Simulation summary

With r²SCAN, we obtain for a vacancy on the Si site near the Al2O3-on-4H-SiC(0001) interface (4H-SiC(0001) Si face against Al2O3, interface 1, 5.9 Å into the 4H-SiC, 4 C nearest neighbours) (remark: one site in one model; one charge is only metastable; the same calculation in HSE06 missed its lab check) a -3/-4 trap level above the valence band edge of 4H-SiC of 2.80 eV.